DFT results

r2SCAN predicts that ZrTi2Ni9 [#166] has a formation energy of -0.44 eV per atom.
r2SCAN predicts that TiMo3B4 [#38] has a formation energy of -0.69 eV per atom.
r2SCAN gives Nb2Cr2C3 [#123] a formation energy of -0.20 eV per atom.
r2SCAN gives YFe2Al [#194] a formation energy of -0.19 eV per atom.
r2SCAN gives YMg2Fe9 [#166] a formation energy of 0.08 eV per atom.
r2SCAN predicts that LiNb2O5 [P-1] has a formation energy of -2.79 eV per atom.
r2SCAN+rVV10 gives CsVI3 [#194] a formation energy of -1.26 eV per atom.
r2SCAN predicts that half-Heusler YPtSb has a formation energy of -1.36 eV per atom.